First-principles data

With DFT (LDA), we obtain for GeSi₁₀Sn [Pmm2] a calculated ε(lowest unoccupied) − ε(highest occupied) of 0.173 eV and a calculated largest Eg near the Fermi energy of 0.262 eV.
With AM05, we obtain for Bi substituting for Sb (Bi(Sb)) in Al₂As₃In₂Sb [P3m1] (1/4 substitution) a calculated ε(lowest unoccupied) − ε(highest occupied) of 0.000 eV.
Calculations on vanadium substituting for W in tungsten nitride (WN₂) [Fd-3m] (25% V doping) with BLYP yield a calculated ε(lowest unoccupied) − ε(highest occupied) of 0.000 eV.
Calculations on potassium iridium oxide (K₃Ir₂O₆) [R-3] with TM yield a calculated ε(lowest unoccupied) − ε(highest occupied) of 0.052 eV.
Calculations on a neutral As antisite on the Ga site (As(Ga)) in indium gallium arsenide (In₅Ga₃As₈) [P3m1] (simulation box of 32 atoms) with DFT-HSE06 yield a calculated ε(lowest unoccupied) − ε(highest occupied) of 0.000 eV.
Calculations on Cr substituting for vanadium (Cr(V)) in calcium vanadium oxide (CaV₂O₆) [C2/m] (8.33% Cr doping) with DFT-HSE06 yield a calculated ε(lowest unoccupied) − ε(highest occupied) of 3.308 eV, a total spin moment ms of the cell of 1 μB and a largest atomic spin magnetic moment of 0.854 μB.
With PBE0-1/3, we obtain for Bi substituting for Cu (site 1 of 2) in Cu3V2O8 [P21/c] (1 in 6) (remark: not the ground state) a calculated ε(lowest unoccupied) − ε(highest occupied) of 0.000 eV, a total spin moment ms of the cell of 4 μB and a largest atomic spin magnetic moment of 0.737 μB.
Calculations on stannite-type Ag₂S₄SnZn with WC yield a calculated ε(lowest unoccupied) − ε(highest occupied) of 0.181 eV.
Calculations on Si substituting for As (Si(As)) (site 1 of 3) in As₅In₈N₃ [Pmm2] (1/10 substitution) with DFT-HSE06 yield a calculated ε(lowest unoccupied) − ε(highest occupied) of 0.000 eV.
Calculations on a neutral As antisite on the Ga site (As(Ga)) (next to 2 As and 2 Sb) in As₃Ga₆PSb₂ [C222] (simulation box of 24 atoms) with DFT-r2SCAN yield a calculated ε(lowest unoccupied) − ε(highest occupied) of 0.076 eV.
With DFT-PBEsol, we obtain for GaAl2As2Sb [P1] a calculated ε(lowest unoccupied) − ε(highest occupied) of 0.080 eV.
Calculations on a neutral As vacancy (next to 3 Al and 1 In) in In4Al3P4As3 [P1] (28-atom cell) with DFT-r2SCAN (remark: doubtful) yield a calculated ε(lowest unoccupied) − ε(highest occupied) of 0.055 eV.